Q: What does DD-PBE0 give for a single N-for-O substitution in an amorphous oxide with cation composition In:Ga:Zn = 2:1:3 (on a fourfold-coordinated O site with Zn (1.98, 2.02 Å) and In (2.07, 2.23 Å) neighbors in the defect-free host) (remark: a learned potential made the glass; not checked against measurements, and a related check on crystals missed; one site in one model)?
A: The transition level (-/+) below Ec is 1.30 eV and the transition level (-/+) above Ev is 1.76 eV.

Task: estimate the r²SCAN ΔSCF result for Siᵢ in zinc-blende SiGe (an ordered alloy, charge 0, atom: Ge with 4 Si at 2.39 to 2.58 Å and 1 Ge at 2.63 Å, bonded to the defect's own Ge) (remark: such values missed their lab check; one k-point can split like atoms by about 0.3 eV).
Answer: Ge 2p XPS chemical shift relative to the defect-free host 0.26 eV, initial-state Ge 2p binding-energy shift with respect to the pristine crystal 0.38 eV and final-state term of the Ge 2p CLS (referenced to the defect-free bulk) -0.12 eV

Task: estimate the r²SCAN+rVV10//rev-vdW-DF2 result for the reaction SiH2(CH3)2* → SiH(CH3)2* + H* on Mo(110) (remark: not checked against measurements).
Answer: energy change of the surface reaction, each species adsorbed on its own -0.32 eV

Q: What does CCSD(T)//PBE0-D3(BJ) give for the gas-phase reaction SiMe2(NMe2)2 + H2O → SiMe2(NMe2)(OH) + HNMe2 (remark: not checked against measurements)?
A: The molar enthalpy of reaction, Δ_rH_m, at 298 K is -42.0 kJ mol⁻¹.

Q: What does HSE06 on r²SCAN+rVV10 geometries give for monoclinic (P21/c) HfO2 with uncompensated vacancies on 1.56% of the O sites (clamped to the polar phase's (111) plane at -2% biaxial strain, in its own lowest orientation, Hf32O63 cell) (remark: not checked against measurements; the monoclinic phase is strongly distorted)?
A: The calculated band-gap energy (counting any defect levels) is 2.86 eV.

Task: estimate the optB88-vdW//r²SCAN+rVV10 result for HfCl4 adsorbed on a full inhibitor layer of acetic acid (bound by AcOH + OH* → C2H3O2* + H2O; 5.4 per nm²), less one molecule per cell, on amorphous Al2O3 with 7.2 OH per nm² (1.11 nm² cell) (remark: not checked against measurements; includes a rearrangement of the surface; one patch of a glass that a learned potential made; the reference layer relaxed to a lower form; the slab has a lower form).
Answer: molecular E_ads, negative for exothermic adsorption -1.69 eV

Q: What does r²SCAN on HSE06 geometries give for a Ga_Si-Al_Si pair in c-Si (charge -1, spin 1/2, about C3v symmetry, nucleus: Si with 4 Si at 2.35 to 2.36 Å, 7.85 Å from the atom with the most spin, mean of 3 alike)?
A: The spin-up minus spin-down electron count in the atom's Voronoi cell is 0.010 electrons.

Task: estimate the optB88-vdW//rev-vdW-DF2 result for the reaction Ti(CH3CH(CH3)O)3* → Ti(CH3CH(CH3)O)2* + CH3CH(CH3)O* on Si-terminated C54-TiSi2(111) (remark: the same calculation in rev-vdW-DF2 missed its lab check; no saddle was found on the path).
Answer: energy of the highest point on the proposed path relative to the adsorbed reactant 0.90 eV

Q: What does HSE06 hybrid DFT give for F_P in zinc-blende GaP?
A: The d_min(F–Ga), q = +2 is 2.06 Å, the displacement of F from the lattice site in charge state +2 is 0.65 Å, the d_min(F–Ga), q = 0 is 2.02 Å and the displacement of F from the lattice site in charge state 0 is 1.08 Å.

Q: What does LAK on r²SCAN geometries give for a Ga atom (bonded to 5 O; 3.71 Å from the defect) at interstitial H (charge +1; as a hydroxyl; nearest metals Ga at 2.3 Å, Ga at 2.5 Å, Ga at 2.6 Å, In at 2.7 Å and In at 3.5 Å) in amorphous multicomponent oxide with In, Ga and Zn cations in a mole ratio of 2:2:1 (remark: such values missed their lab check; a learned potential made the glass; includes a lasting rearrangement of the glass; the sign means little, as η is near 1)?
A: The gallium-71 quadrupolar coupling C_Q is -8.4 MHz.

Q: What does RPBE//rev-vdW-DF2 give for rutile RuO₂ (remark: not checked against measurements; open d shells are described poorly without a U)?
A: The E_form is -0.83 eV atom⁻¹.
When it is measured, the formation enthalpy is -72 kcal/mol, or -1.04 eV/atom (298 K).

Q: What does rev-vdW-DF2 give for the reaction Ru(CH2CHCHCH2)(PhEt)(g) + 12 HCOOH(g) → Ru(s) + 24 CO(g) + 20 H2(g) (PhEt: ethylbenzene) (remark: this method missed its lab check, putting depositions too far uphill)?
A: The electronic energy change of the reaction, ΔE is 29.35 eV, the reaction free energy ΔG(T = 200 °C, pi = 1 bar for each gas) is 3.63 eV, the reaction free energy ΔG(T = 300 °C, pi = 1 bar for each gas) is -0.65 eV and the reaction free energy ΔG(T = 400 °C, pi = 1 bar for each gas) is -4.96 eV.